We ran HSE06 on ordered NaIn0.5Al0.5S2 (I-4) and found that its calculated E_g^dir is 3.77 eV.